Calculated properties

- GeSi2Sn [P4/mmm]: DFT-r2SCAN DOS near EF (about ±0.4 eV) 0.535 states/eV per atom
- rhombohedral Sb [R-3m], neutral O interstitial, 32-atom cell: PBE+D4 DOS near EF (about ±0.4 eV) 0.230 states/eV per atom
- Hf3W3Mo2N8 [Pm]: DFT-PBEsol DOS near EF (about ±0.4 eV) 0.275 states/eV per atom
- O8Ta3W [C2/m]: DFT-PBEsol DOS near EF (about ±0.4 eV) 0.410 states/eV per atom